DFT results

Task: estimate the hybrid DFT (HSE06) result for the (11-20) surface of Lu2Te3 (R-3) (3.7 Å film).
Answer: electron affinity 3.6 eV

Task: estimate the WC result for the (010) surface of MgPb2SnSe4 (C2/m) (8.3 Å film).
Answer: electron affinity 3.4 eV

Task: estimate the PBEsol+D3(BJ) result for a 2D form of BiSbSeTe2 (R3m) (N = 2 layers) (remark: doubtful).
Answer: electron affinity 4.5 eV

Task: estimate the HISS result for the point defect Al_Cu in a sheet of CrCu2Se4 (substitution level 1/8) (remark: doubtful).
Answer: electron affinity 5.6 eV